First-principles data

crystal; method; remark; result
a-Te28.6As27Se26.4Ge18; a learned potential; -; "mass per unit volume 4.720 g cm⁻³; atomic number density ρ0 31.36 atoms/nm³; average CN 2.67"
amorphous Sn38Zn35In27 oxide; r²SCAN+rVV10; a learned potential made the glass; "density (d) 6.431 g cm⁻³; elastic modulus 113 GPa; cation coordination number (mean) 5.24; average bond length d_avg 2.069 Å; E_form -1.72 eV per atom"
a-La2O3-Al2O3-HfO2 (molar ratio 68.2:18.7:13.1); r²SCAN+rVV10; a learned potential made the glass; "density (d) 5.983 g cm⁻³; elastic modulus 82.4 GPa; cation coordination number (mean) 6.01; average bond length d_avg 2.349 Å; E_form -3.63 eV per atom"
a-HfO2-ZrO2-Al2O3-SiO2 (molar ratio 48.9:31.5:8.7:10.9); r²SCAN+rVV10; a learned potential made the glass; "density (d) 6.714 g cm⁻³; elastic modulus 130 GPa; cation coordination number (mean) 5.90; average bond length d_avg 2.045 Å; E_form -3.54 eV per atom"